Computed values

r2SCAN predicts that Au2Pb5 [R-3m, no. 166] (P = 1.5 GPa) has a relative volume change of -2.639 %.
HSE06 predicts that WAs [I41md] has an average DOS within approximately ±0.2 eV of the Fermi level of 0.460 states/eV per atom and a ⟨vF⟩ of 5.180 10⁵ m/s.
PET-OMat-S (machine-learned potential) gives Zr4WGe3 [I4/mcm, no. 140] an average volume per atom of 18.6 Å³ per atom.
MACE-MPA-0 (machine-learned potential) gives ordered SnCdS1.5Se0.5 [P4/mmm, no. 123] a bulk modulus B of 53 GPa.
PET-OMat-S (machine-learned potential) predicts that LuAgMo2O8 [P-3m1, no. 164] (P = 15 GPa) has an average volume per atom of 14.0 Å³ per atom.
PBEsol+DMFT predicts that Nb2NiSb [P21/m, no. 11] has a largest persistent d-electron local moment in the paramagnet of 0.114 Bohr magnetons, a largest equal-time local magnetic moment of any d shell of 1.747 Bohr magnetons and a quasiparticle mass renormalisation of 1.224.
r2SCAN gives CsIBr [C2/m, no. 12] (C2/m ordering, 100% unlike pairs) a total energy with respect to the Cm configuration with 100% unlike-atom pairs of -21.02 meV per atom.
PET-OMAD-S (machine-learned potential) gives ordered In0.5Al1.5NP [Cmm2, no. 35] (remark: without LO-TO splitting) a top zone-centre optical mode of 545 cm-1.
r2SCAN predicts that Pd2NiSn4 [R-3m, no. 166] (uniaxial strain ε = +3% along [1-100]) (remark: doubtful: the k-mesh, or the interpolation on it, may be too coarse) has a lattice constant c of 27.50 angstrom, a shortest Pd–X distance (X in the first shell) of 2.591 angstrom and a distance from Pd to its farthest first-shell neighbor of 2.907 angstrom.
r2SCAN predicts that Mg6SnAl [P4/mmm, no. 123] has a theoretical density of 2.841 g/cm^3, an average nearest-neighbour interatomic distance of 3.074 angstrom, a length of lattice vector a of 4.406 angstrom, a lattice constant c of 8.775 angstrom and an average distance from the Sn site to its 12 nearest neighbors of 3.145 angstrom.
HSE06+D3 gives C6H11AuCl2S3 [P212121, no. 19] (uniaxial strain ε = -1% along [001]) a calculated Eg of 4.63 eV.
r2SCAN gives VCrFe4 [F-43m, no. 216] (remark: doubtful) a formation energy per atom of 0.13 eV/atom.
PBEsol predicts that H4Pb2CuO4I2 [P4mm] has a net spin moment of 0.08 μB per atom.
r2SCAN gives Pd10InHgSe2 [I4/mmm, no. 139] (-1% isotropic strain within the (001) plane) a length of lattice vector a of 5.673 angstrom, a lattice constant c of 14.37 angstrom, a theoretical density of 11.04 g/cm^3, an average nearest-neighbour interatomic distance of 2.628 angstrom, a shortest Pd–X distance (X in the first shell) of 2.545 angstrom and a distance from Pd to its farthest first-shell neighbor of 3.132 angstrom.
r2SCAN gives AgPd2Sn4 [R-3m, no. 166] (using the AgCu2Sn4 cell parameters) an average nearest-neighbour interatomic distance of 2.719 angstrom and an average distance from the Pd site to its 8 nearest neighbors of 2.740 angstrom.
SevenNet-l3i5 (machine-learned potential) gives ordered ScAs0.5Sb0.5 [Imma, no. 74] a bulk modulus B of 71 GPa.
r2SCAN gives PtNi2Pb4 [R-3m, no. 166] an average DOS within approximately ±0.2 eV of the Fermi level of 0.451 states/eV per atom.
HSE06 gives Sr2Zr3O8 [C2/m, no. 12] an average distance from the Zr site to its 6 nearest neighbors of 2.111 angstrom.
HSE06 gives SrLiBi [P-6m2, no. 187] a bulk modulus B of 30 GPa.
r2SCAN predicts that Ti2Cu2Co2ZnAl [P-4m2, no. 115] has an average DOS within approximately ±0.2 eV of the Fermi level of 0.869 states/eV per atom, a modulus of rigidity (Hill average) of 64.11 GPa, a Young's modulus (Voigt–Reuss–Hill average) of 171.0 GPa, a single-crystal elastic constant C11 of 284.1 GPa, a single-crystal elastic constant C12 of 78.77 GPa and a single-crystal elastic constant C13 of 150.8 GPa.
vdW-DF predicts that Ti3Ru2Cu [P4/mmm, no. 123] (remark: doubtful: it includes the strain energy of another functional's geometry) has a formation energy per atom of -0.51 eV/atom.
r2SCAN predicts that YNiMn [Pmma, no. 51] has an average volume per atom of 17.4 Å³ per atom.
Measurements on unstrained SiC (phase not stated) find an electron mass of 0.6 m_e (mean value). PBEsol gives 8H-silicon carbide (-0.8% isotropic strain within the (11-20) plane) an average electron effective mass of 0.37 mₑ.
B1WC gives ordered In0.5Ga0.25Al0.25Se [I-4, no. 82] (using the In2GaAlS4 cell parameters) a calculated Eg of 1.70 eV.